DFT results

In4Al15BAs20 (P1) by r2SCAN+rVV10 => magnetization M 0.00 Bohr magnetons per atom
ordered ReGe0.5Si0.5 (P-6m2) by Meep, on r2SCAN => dense-line contrast of the mask 96.4 %, mask-induced best-focus difference between two pitches 5.0 nm